Computed values

organosilicate glass (SiCOH) with CH3/Si = 2/3 (Si27C18O45H54 model), one He atom, diffusion bottleneck in a single cell, its center 2.15 Å from the closest atom of the guest-free glass, closest contact d(He–H) = 2.47 Å by transition-state theory on r²SCAN+rVV10 (remark: not checked against measurements; the glass is a bond-switching model; the gas only turns or shifts at the saddle; a lower path may be missing; uncertain by an order of magnitude or more; a real film may be far more permeable) → log10 of that cell's dilute-gas permeability in mol/(m s Pa) at 25 °C -13.3, log10 of that cell's dilute-gas permeability in mol/(m s Pa) at 200 °C -12.8, log10 of that cell's dilute-gas permeability in mol/(m s Pa) at 400 °C -12.5
bare amorphous HfO2, reaction HfCl4 → HfCl3* + Cl*, 1.19 nm² cell by HSE06-D3(BJ)//r²SCAN+rVV10 (remark: not checked against measurements; one patch of a glass that a learned potential made; other bonds change too) → energy of the adsorbed products relative to the separated reactants -4.26 eV
one Hf atom on a free-standing pristine HfS2 monolayer with the octahedral 1T structure by RPBE on r²SCAN+rVV10 geometries (remark: not checked against measurements) → energy barrier for passing through the monolayer from the landing site 2.38 eV
monoclinic Ga2O3, interstitial nickel by HSE06 hybrid DFT (remark: a lower state may be missing; this method missed its lab check on levels) → zero-phonon line (ZPL) for hole capture at q = +1 2.62 eV, relaxation energy for hole capture in charge state +1 1.57 eV, peak photon energy emitted if hole capture by the +1 charge state is radiative 1.05 eV, FWHM at 300 K of the luminescence from hole capture by a centre of charge +1 0.75 eV